crystal  symmetry  method  remark  E$_f$ [eV per atom]
ZrVAg  P4/nmm  PET-OMat-S (machine-learned potential)  -  -0.01
BaGeAs$_2$  I$\bar{4}$2d  PET-MAD-S 1.6 (machine-learned potential)  -  -0.74
Cu2ZnIn2Se5  Cm  r²SCAN+D4  doubtful: it includes the strain energy of another functional's geometry  -0.59
Zn$_3$Pt$_3$PdMn  Pmmm  LDA  doubtful: it includes the strain energy of another functional's geometry  -0.48
NiBi$_2$SrBaTe$_2$O$_{12}$  R3  GGA-PBEsol  -  -1.61
RbLiSnBrCl5  P1  AM05  -  -1.41
ordered Ba$_{1.5}$Sr$_{2.5}$CaZn  Imm2  LDA  -  -0.01
NiZrGe  P6$_3$mc  r²SCAN+rVV10  -  -0.85
ZnAu$_5$Sr  I$\bar{4}$m2  r²SCAN+SOC  doubtful: it includes the strain energy of another functional's geometry  -0.45
ZnPt$_2$Sc  P6$_3$/mmc  GGA-PBEsol  -  -0.90
ZnCaAs  C2/m  HSE  -  -0.85
Ni$_9$Pd$_3$Co$_2$Mn  Cm  GGA-PBEsol  -  0.07
Ca$_2$SF$_2$  P$\bar{3}$m1  SG4  doubtful: it includes the strain energy of another functional's geometry  -3.12
Cu$_3$RuY$_4$  P4/mmm  HSE  doubtful: it includes the strain energy of another functional's geometry  -0.32
AlGa$_2$N$_2$P  P6$_3$mc  r²SCAN+SOC  -  -0.64
In$_2$Mg$_5$Sr  Immm  TM  doubtful: it includes the strain energy of another functional's geometry  -0.14